Simulation summary

Q: What does r2SCAN+rVV10 give for MnCoAsF [#129]?
A: The ρ is 6.36 g/cm3, the energy above the lowest-energy combination of other phases is 90 meV/atom, the cohesive energy (E$_{coh}$) is 4.29 eV atom⁻¹ and the total density of states (TDOS) at E$_{F}$ is 0.27 per eV per atom.

Q: What does r2SCAN+rVV10 give for Cs4CuGaSe4 [I222]?
A: The ρ is 4.70 g/cm3, the energy above the lowest-energy combination of other phases is 21 meV/atom and the cohesive energy (E$_{coh}$) is 3.25 eV atom⁻¹.

Q: What does r2SCAN give for Mn3FeSi6 [Pcc2]?
A: The ρ is 5.23 g/cm3, the energy above the lowest-energy combination of other phases is 168 meV/atom, the cohesive energy (E$_{coh}$) is 4.36 eV atom⁻¹ and the total density of states (TDOS) at E$_{F}$ is 0.18 per eV per atom.

Q: What does r2SCAN+D4 give for WMoS$_{8}$ [#7]?
A: The ρ is 3.81 g/cm3 and the energy above the lowest-energy combination of other phases is 20 meV/atom.

Task: estimate the r2SCAN+rVV10 result for CaCr$_{2}$Te$_{4}$ [#227].
Answer: ρ 5.09 g/cm3 and cohesive energy (E$_{coh}$) 3.52 eV atom⁻¹

Q: What does r2SCAN+rVV10 give for NbTeF$_{2}$ [#71]?
A: The ρ is 5.28 g/cm3, the energy above the lowest-energy combination of other phases is 68 meV/atom and the cohesive energy (E$_{coh}$) is 4.94 eV atom⁻¹.

Task: estimate the r2SCAN result for Y$_{5}$Ni$_{2}$ [#15].
Answer: ρ 5.19 g/cm3, energy above the lowest-energy combination of other phases 6 meV/atom, cohesive energy (E$_{coh}$) 4.50 eV atom⁻¹ and total density of states (TDOS) at E$_{F}$ 1.13 per eV per atom

Task: estimate the r2SCAN result for Ca1 N4 W1 Zr1 [Pnma].
Answer: ρ 5.90 g/cm3 and cohesive energy (E$_{coh}$) 6.27 eV atom⁻¹

Q: What does r2SCAN give for Cu4HfO4 [I41/a]?
A: The ρ is 7.65 g/cm3, the energy above the lowest-energy combination of other phases is 176 meV/atom and the cohesive energy (E$_{coh}$) is 5.13 eV atom⁻¹.

Task: estimate the r2SCAN+rVV10 result for Bi$_{4}$Se$_{5}$ [#12].
Answer: ρ 7.69 g/cm3, energy above the lowest-energy combination of other phases 35 meV/atom, cohesive energy (E$_{coh}$) 3.00 eV atom⁻¹ and total density of states (TDOS) at E$_{F}$ 0.01 per eV per atom

Task: estimate the r2SCAN result for Zn$_{3}$MoO$_{5}$ [#12].
Answer: ρ 6.39 g/cm3, energy above the lowest-energy combination of other phases 181 meV/atom, cohesive energy (E$_{coh}$) 4.32 eV atom⁻¹ and total density of states (TDOS) at E$_{F}$ 0.11 per eV per atom

Q: What does r2SCAN+rVV10 give for SnNb$_{2}$O$_{7}$ [#52]?
A: The ρ is 5.77 g/cm3, the energy above the lowest-energy combination of other phases is 37 meV/atom and the cohesive energy (E$_{coh}$) is 6.30 eV atom⁻¹.

Q: What does r2SCAN+U give for CuRuO3 [R-3m]?
A: The ρ is 5.82 g/cm3, the energy above the lowest-energy combination of other phases is 328 meV/atom and the total density of states (TDOS) at E$_{F}$ is 0.11 per eV per atom.

When PtO (tetragonal, P42/mmc) is measured, the density is 14.1 g/cm³ (298 K).
Task: estimate the r2SCAN result for PtO [#47].
Answer: ρ 13.35 g/cm3, cohesive energy (E$_{coh}$) 4.67 eV atom⁻¹ and total density of states (TDOS) at E$_{F}$ 0.421 per eV per atom

Task: estimate the r2SCAN result for Mn$_{2}$PtAl [#62].
Answer: ρ 9.55 g/cm3, energy above the lowest-energy combination of other phases -10 meV/atom, cohesive energy (E$_{coh}$) 4.57 eV atom⁻¹ and total density of states (TDOS) at E$_{F}$ 0.41 per eV per atom

Q: What does r2SCAN give for LiCa$_{3}$OsO$_{6}$ [#167]?
A: The ρ is 5.17 g/cm3, the energy above the lowest-energy combination of other phases is -27 meV/atom and the cohesive energy (E$_{coh}$) is 5.52 eV atom⁻¹.